Calculated properties

short-circuited Ru(0001)/HfO2(111)/Ru(0001) capacitor with a polar Pca2_1 film, 6 cation planes thick, hcp Ru strained to fit the film, abrupt single-domain model, polarization counted from cubic fluorite, with 1 O added for each outermost cation at its top interface, polarized toward the top interface by LDA on r²SCAN+rVV10 geometries (remark: the same calculation in HSE06 missed its lab check) → conduction-band offset from the electrode Fermi level (P away from the interface) 1.80 eV, electron barrier Φe at the interface with positive bound polarization charge 2.56 eV, hole Schottky barrier height with polarization pointing away from the interface 2.50 eV, hole barrier height for polarization directed toward the interface 1.73 eV